Crystal & Space group & Functional & Vertex-corrected QSGW band gap [eV] & Lowest direct QP bandgap (QSGW incl. vertex correction) [eV] \\
\hline
Ag$_{2}$ZnGeTe$_{4}$ & I$\bar{4}$ & QSGW with the vertex & 1.13 & 1.13 \\
ordered MgSn$_{0.5}$Ge$_{0.5}$N$_{2}$ & Pmn2$_{1}$ & QSGW with the vertex & 3.60 & 3.60 \\